Calculated properties

Task: estimate the r²SCAN+rVV10 result for MgPt7Si2 (I4/mmm).
Answer: shear modulus 78 GPa and Young's modulus 209 GPa

Task: estimate the r2SCAN meta-GGA result for ordered Hf0.5Zr1.5N (P-3m1).
Answer: shear modulus 82 GPa and Young's modulus 210 GPa

Task: estimate the r²SCAN+rVV10 result for MgO6P2 (C2/c).
Answer: shear modulus 47 GPa and Young's modulus 116 GPa

Task: estimate the r²SCAN+rVV10 result for Nb3Te4Se2 (C2/m).
Answer: shear modulus 27 GPa and Young's modulus 65 GPa

Task: estimate the r²SCAN+U result for NaSrFeF6 (P212121).
Answer: shear modulus 18 GPa and Young's modulus 48 GPa

Task: estimate the r²SCAN+rVV10 result for Zr3Ta2Ga3 (P63/mcm).
Answer: shear modulus 93 GPa and Young's modulus 231 GPa

Q: What does GGA-PBEsol give for BiRh2Sb (P-6m2)?
A: The shear modulus is 51 GPa and the Young's modulus is 137 GPa.

Q: What does r²SCAN+rVV10 give for OsSc2Zn (P4/mmm)?
A: The shear modulus is 61 GPa and the Young's modulus is 157 GPa.

Q: What does r2SCAN meta-GGA give for fergusonite HoO4Ta (C2/c)?
A: The shear modulus is 80 GPa and the Young's modulus is 207 GPa.

Task: estimate the r²SCAN+rVV10 result for HfLa3O (Pm-3m).
Answer: shear modulus 34 GPa and Young's modulus 89 GPa

Q: What does r2SCAN meta-GGA give for MgHgTe2 (R3m)?
A: The shear modulus is 14 GPa and the Young's modulus is 36 GPa.

Task: estimate the r2SCAN meta-GGA result for Be (P6_3/mmc).
Answer: shear modulus 168 GPa and Young's modulus 348 GPa
When it is measured, the shear modulus is 150 GPa (polycrystal) and the Young's modulus is 310 GPa (fibre).

Task: estimate the r2SCAN meta-GGA result for ordered Hf0.75Zr0.25N (P6_3/mmc).
Answer: shear modulus 174 GPa and Young's modulus 430 GPa

Q: What does r²SCAN+rVV10 give for Pb8Sn7TaTe16 (Cm)?
A: The shear modulus is 20 GPa and the Young's modulus is 51 GPa.

Q: What does r2SCAN meta-GGA give for UMg2Rh5 (I4/mmm)?
A: The shear modulus is 75 GPa and the Young's modulus is 195 GPa.

Task: estimate the r2SCAN meta-GGA result for CoGe16Ni47 (I4/mmm).
Answer: shear modulus 99 GPa and Young's modulus 257 GPa

Q: What does r2SCAN meta-GGA give for Al4CoGe2Lu2 (I4/mmm)?
A: The shear modulus is 72 GPa and the Young's modulus is 176 GPa.

Q: What does r²SCAN+rVV10 give for HgLi3Mg2 (Amm2)?
A: The shear modulus is 20 GPa and the Young's modulus is 50 GPa.

Task: estimate the r2SCAN meta-GGA result for NbS (P-6m2).
Answer: shear modulus 106 GPa and Young's modulus 269 GPa

Q: What does r2SCAN meta-GGA give for Si2Zr (P6_422)?
A: The shear modulus is 103 GPa and the Young's modulus is 247 GPa.
Experiment gives Si2Zr (orthorhombic, Cmcm) a Young's modulus of 234.8 GPa.

Task: estimate the GGA-PBEsol result for Al2CTa3 (P4_132).
Answer: shear modulus 131 GPa and Young's modulus 327 GPa

Task: estimate the r2SCAN meta-GGA result for La2IrPd3Ge4 (P4mm).
Answer: shear modulus 38 GPa and Young's modulus 104 GPa

Task: estimate the r2SCAN meta-GGA result for C3SiZr4 (P6_3/mmc).
Answer: shear modulus 134 GPa and Young's modulus 324 GPa

Q: What does r2SCAN meta-GGA give for FeSi-type SiTc?
A: The shear modulus is 107 GPa and the Young's modulus is 280 GPa.

Q: What does r²SCAN+rVV10 give for ordered HgSe0.25S0.75 (Pmn2_1)?
A: The shear modulus is 13 GPa and the Young's modulus is 35 GPa.

Q: What does r2SCAN meta-GGA give for GeNiY (Pnma)?
A: The shear modulus is 63 GPa and the Young's modulus is 160 GPa.

Q: What does r2SCAN meta-GGA give for O11Sr4V4 (C2)?
A: The shear modulus is 59 GPa and the Young's modulus is 149 GPa.

Task: estimate the r²SCAN+rVV10 result for AlNi4 (P4/mmm).
Answer: shear modulus 105 GPa and Young's modulus 271 GPa

Task: estimate the r2SCAN meta-GGA result for Y3Tl (Pm-3m).
Answer: shear modulus 29 GPa and Young's modulus 72 GPa

Q: What does r2SCAN meta-GGA give for C18Ga17Nb36Pd (P-6m2)?
A: The shear modulus is 109 GPa and the Young's modulus is 274 GPa.

Task: estimate the r2SCAN meta-GGA result for O5TaV (Pnma).
Answer: shear modulus 48 GPa and Young's modulus 127 GPa

Q: What does r2SCAN meta-GGA give for GeRhTa (Pnma)?
A: The shear modulus is 101 GPa and the Young's modulus is 266 GPa.